DFT results

At the DD-PBE0 on HSE06 geometries level, the H-Y pair (H_i–Y_Zr) in monoclinic ZrO2 (charge +1, spin 1/2, about C1 symmetry, nucleus: O with 2 Zr at 2.03 to 2.10 Å and 1 Y at 2.16 Å, 2.74 Å from the atom with the most spin) (remark: a lower, rearranged state exists; the sign means little, as η is near 1) shows a quadrupole coupling eQVzz/h of ¹⁷O of 1.14 MHz.
At the r2SCAN on HSE06 geometries level, a Pd dopant on an Al site (Pd_Al) in sapphire (Al2O3) (charge -1, spin 1, about C3 symmetry, nucleus: O with 3 Al at 1.81 to 1.95 Å and 1 Pd at 2.18 Å, 2.18 Å from the atom with the most spin, mean of 6 alike) shows a quadrupole coupling eQVzz/h of ¹⁷O of 2.07 MHz and a net spin on the atom (in its Voronoi cell) of 0.102 electrons.
At the r2SCAN on HSE06 geometries level, the Mg-C pair (Mg_Ga–C_O) in β-Ga2O3 (charge +2, spin 1/2, on the O site with 3 Ga at a mean 1.91 Å and the Ga site with 6 O at a mean 2.00 Å, about C1 symmetry, nucleus: O with 1 C at 1.40 Å and 2 Ga at 1.95 to 2.05 Å, 1.4 Å from the atom with the most spin) shows a quadrupole coupling eQVzz/h of ¹⁷O of 8.18 MHz and a net spin on the atom (in its Voronoi cell) of 0.092 electrons.
At the r2SCAN on HSE06 geometries level, the Sn-In pair (Sn_Hf–In_Hf) in monoclinic HfO2 (charge 0, spin 1/2, about C1 symmetry, nucleus: O with 2 Hf at 2.14 to 2.22 Å and 1 In at 2.22 Å, with the most spin) (remark: a lower, rearranged state exists) shows a quadrupole coupling eQVzz/h of ¹⁷O of -11.4 MHz and a net spin on the atom (in its Voronoi cell) of 0.695 electrons.
At the r2SCAN on HSE06 geometries level, vanadium (V, which isn't a vacancy) on Hf's site in HfSiO4 (space group I41/amd) (charge -1, spin 1, about Cs symmetry, nucleus: O with 1 Si at 1.62 Å, 1 Hf at 2.10 Å and 1 V at 2.28 Å, 2.28 Å from the atom with the most spin) (remark: the sign means little, as η is near 1) shows a quadrupole coupling eQVzz/h of ¹⁷O of 2.83 MHz.